Calculations on silicon incorporated on the phosphorus sublattice in Ba1 Mn1 P2 S8 (space group No. 147) (1 in 6) with r²SCAN+rVV10 yield a total magnetization of the cell of 8 Bohr magnetons and a largest on-site spin moment of 3.110 Bohr magnetons.
Calculations on the (010) surface of Cd3SSeTe (space group Cc) (11.3 Å film) with HSE06 yield a theoretical lowest direct bandgap of 2.013 eV.
With MGGAC, we obtain for arsenic incorporated on the tellurium sublattice (next to 4 Hg) in Hg2 Mg3 Te6 Zn1 (space group No. 156) (1 in 18) (remark: doubtful: the moment doesn't fit the electron count, so bands are partly filled on this k-mesh) a total magnetization of the cell of 0.633 Bohr magnetons and a largest on-site spin moment of 0.080 Bohr magnetons.
Calculations on a (101) slab of Al3 Nb5 (about 11 Å thick, with Hf for the outermost Nb) with HSE06 yield a work function φ of 3.9 eV.
With HSE06, we obtain for the (001) facet of Au2 Nb1 (space group No. 63) (12.0 Å film) a N(E) within ~0.2 eV of EF of 0.384 states/eV per atom.
Calculations on Ge3 Mo1 Ni2 (space group No. 26) with PBEsol (remark: without LO-TO splitting) yield a maximum zone-center phonon frequency (no LO-TO splitting) of 315 cm-1.
With r²SCAN, we obtain for the (100) facet of Al2 Cu1 Ni3 (space group No. 65) (5.2 Å film) an average nearest-neighbour interatomic distance of 2.439 angstrom, a z_max − z_min of the slab's atomic positions of 3.443 angstrom and a shortest interatomic distance d_min of 2.418 angstrom.
With MACE-MPA-0 (machine-learned potential), we obtain for a neutral In-on-Ga antisite in ZrIn2Ga (space group P4/mmm) (32-atom cell, from the pure elements) an E_form of 0.3 eV.
With PBEsol, we obtain for Ta2Co6B (space group Fm-3m) a N(E) within ~0.4 eV of EF of 0.581 states/eV per atom, a spin polarization near the Fermi level of -13.56 % and a largest on-site spin moment of 0.156 Bohr magnetons.
With PBEsol, we obtain for the (11-20) facet of Bi2 S1 Y3 (space group No. 164) (8.4 Å film) (remark: doubtful) a work function φ of 3.7 eV.
Calculations on Ni1 V8 (space group No. 139) with MEAM (force field) (remark: without LO-TO splitting) yield a maximum zone-center phonon frequency (no LO-TO splitting) of 285 cm-1.
With TPSS, we obtain for ordered Si₀.₅Ge₀.₅ (space group No. 5) a theoretical lowest direct bandgap of 1.240 eV.
Calculations on Ge substituting for Ga in CaScGa (space group P4/nmm) (1 in 8) with HISS (remark: doubtful: the average over energy may be far from the value at the Fermi level itself, and can even change the other way) yield a N(E) within ~0.4 eV of EF of 0.264 states/eV per atom.
Calculations on Ba4 Bi1 O1 Sb1 (space group No. 107) with PBEsol (remark: without LO-TO splitting) yield a maximum zone-center phonon frequency (no LO-TO splitting) of 242 cm-1.
Calculations on sulfur incorporated on the copper sublattice (2-fold site) in paramelaconite (Cu₄O₃) (1 in 16) with r²SCAN yield a unit cell dimension a of 5.804 angstrom, a c-axis lattice parameter of 9.892 angstrom, a mean distance between the dopant and its 2 nearest neighbours of 1.970 angstrom and a per-atom volume change ΔV/V0 of 0.477 %.
With PBEsol, we obtain for vanadium incorporated on the molybdenum sublattice (site 2 of 3) in ordered W₀.₂₅Mo₀.₇₅S₀.₅Se₁.₅ (space group No. 25) (1 in 6) (remark: doubtful: it includes the strain energy of another functional's geometry) a substitutional energy of 0.0 eV.
Calculations on nitrogen incorporated on the carbon sublattice (site 5 of 6) in C6 Mo3 Si2 Ti1 (space group No. 156) (1 in 24) with r²SCAN+SOC (remark: doubtful: the cells may differ in a second way, such as a distortion that only some of them made, so their differences needn't come from the stated change) yield a substitutional energy of -1.4 eV.
Calculations on a (110) slab of Ag2 Ru1 Sc3 (about 9 Å thick (on the ordered crystal's own axes)) with LDA yield a work function φ of 3.5 eV.
With r²SCAN+D3(BJ), we obtain for Sb2Te2Se (space group Cm) a formation energy per atom of -0.2 eV per atom.
Calculations on the (10-10) facet of Bi2 In6 Ni1 (space group No. 189) (13.8 Å film) with r²SCAN yield a N(E) within ~0.2 eV of EF of 0.403 states/eV per atom.
Calculations on rock-salt neptunium monotelluride with PBEsol yield a N(E) within ~0.4 eV of EF of 3.428 states/eV per atom, a spin polarization near the Fermi level of 87.01 % and a largest on-site spin moment of 3.877 Bohr magnetons.
With PBEsol, we obtain for TaIrNi4 (space group F-43m) a formation energy per atom of -0.3 eV per atom.
Calculations on thallium incorporated on the aluminum sublattice in G-phase MnAl₁₂ (4.17% Tl) with PBEsol yield a N(E) within ~0.4 eV of EF of 0.323 states/eV per atom.
Calculations on vanadium incorporated on the titanium sublattice in orthorhombic perovskite calcium titanium oxide (1 in 8) with HSE06 (remark: doubtful: it includes the strain energy of another functional's geometry) yield a substitutional energy of 1.9 eV.
Calculations on ordered In₀.₅Al₀.₅As₀.₅Sb₀.₅ (space group No. 156) with optB88-vdW yield a theoretical HOMO-LUMO energy gap ΔEHL of 0.033 eV.
Calculations on the (100) surface of WGe2 (space group Pnma) (9.5 Å film) with r²SCAN yield a N(E) within ~0.2 eV of EF of 0.629 states/eV per atom.
With HSE06+D3, we obtain for a sheet of Hf2Zr3Se10 (space group C2/m) (1 layer) a cleavage energy Ecl of 0.2 J m-2.
With r²SCAN+rVV10, we obtain for Ti4AlCNO (space group Imm2) (remark: doubtful: it includes the strain energy of another functional's geometry) a formation energy per atom of -1.7 eV per atom.
With LDA, we obtain for a neutral molybdenum-on-tellurium antisite (site 1 of 2) in Mo3 S6 Te2 Zr1 (space group No. 156) (36-atom cell) a N(E) within ~0.4 eV of EF of 0.386 states/eV per atom.
With HSE06+D3, we obtain for a sheet of NaTaOCl4 (space group C2/m) (2 layers) (remark: doubtful: the cells may differ in a second way, such as a distortion that only some of them made, so their differences needn't come from the stated change) an IP of 8.9 eV.
With r²SCAN+D3(BJ)-ATM, we obtain for oxygen incorporated on the bromine sublattice in ordered Ca₂NBr₀.₅I₀.₅ (space group No. 166) (1 in 4) (remark: doubtful: the moment doesn't fit the electron count, so bands are partly filled on this k-mesh) a total magnetization of the cell of 0.778 Bohr magnetons and a largest on-site spin moment of 0.515 Bohr magnetons.
With optPBE-vdW, we obtain for the (110) surface of ScTiCo2 (space group Fm-3m) (8.5 Å film) a theoretical energy band gap of 0.0 eV.